Computed values

## α-cristobalite SiO₂(101) slab with 4.9 single Si–OH groups per square nanometer of surface, reaction Si-O-H* + ZrCl4 → Si-O-ZrCl3* + HCl (next cycle's ligand exchange; following O-H* + SiCl4 → O-SiCl3* + HCl and then O-SiCl3* + H2O → O-SiCl2(OH)* + HCl and then O-SiCl2(OH)* + H2O → O-SiCl(OH)2* + HCl and then O-SiCl(OH)2* + H2O → O-Si(OH)3* + HCl; the grafted Si is bonded to one O of the surface), simulation box cross-sectional area: 1.63 nm2
transition-state theory on HSE06-D3(BJ)//r2SCAN+rVV10 results
remark: r2SCAN+rVV10 missed its lab check on barriers
log10 of the rate constant of crossing the barrier in s⁻¹ (from the adsorbed state, 100 °C): 2.5
log10 of the rate constant of crossing the barrier in s⁻¹ (from the adsorbed state, 200 °C): 4.7
log10 of the rate constant of crossing the barrier in s⁻¹ (from the adsorbed state, 300 °C): 6.2
log10 of the rate constant of crossing the barrier in s⁻¹ (from the adsorbed state, 400 °C): 7.2

## otherwise Cl-covered Si(001)-2×1, reaction B(CH3)3(g) → B(CH3)2* + CH3* (dissociative adsorption) at the two atoms of one dimer (bare Si and bare Si), 2.36 nm² cell
transition-state theory on HSE06-D3(BJ)//r2SCAN+rVV10 results
remark: r2SCAN+rVV10 missed its lab check on barriers
log10 of the rate constant of crossing the barrier in s⁻¹ (from the adsorbed state, 800 °C): 10.1
log10 of the rate constant of crossing the barrier in s⁻¹ (from the adsorbed state, 1000 °C): 10.2

## a-Si₂N₂O slab carrying 1.7 NH₂, 3.4 OH and 3.4 NH per nm² of surface, etch step (*N)(*O)2Si(NH2) + HF(g) + HF(g) → (*N)(*O)SiF(NH2) + *OH + HF(g) (HF breaking the Si-O back bond, with a second HF as the proton's relay), Si site with initial bond lengths Si-O 1.63, 1.64 Å and Si-N 1.71, 1.72 Å, breaking the 1.63 Å bond, 1.18 nm² cell
transition-state theory on RPBE//r2SCAN+rVV10 results
remark: r2SCAN+rVV10 missed its lab check on barriers; a higher saddle may lie on the way; its edge-sharing tetrahedra may be unusually reactive; one patch of a glass that a learned potential made; one site of one small amorphous model; the surface is metastable, as it has a lower form; this method's largest rise lies between other states
log10 of the rate constant of crossing the barrier in s⁻¹ (from the adsorbed state, 25 °C): -10.8
log10 of the rate constant of crossing the barrier in s⁻¹ (from the adsorbed state, 250 °C): -0.8
log10 of the rate constant of crossing the barrier in s⁻¹ (from the adsorbed state, 600 °C): 4.6

## 4H-SiC(0001) with a monolayer of H (one on each outermost Si atom), etch step (*C)SiH3 + *Si-H → *C-*Si + SiH4(g), where the two that stay were already bonded before the step (SiH4 leaving, with a neighbour's H; once the site has reacted with 2 H2), simulation box with 0.98 nm² in-plane area
transition-state theory on rev-vdW-DF2//r2SCAN+rVV10 results
remark: r2SCAN+rVV10 missed its lab check on barriers; on the hexagonally stacked one of this polytype's two terraces
log10 of the rate constant of crossing the barrier in s⁻¹ (25 °C): -5.3
log10 of the rate constant of crossing the barrier in s⁻¹ (250 °C): 2.8
log10 of the rate constant of crossing the barrier in s⁻¹ (600 °C): 7.2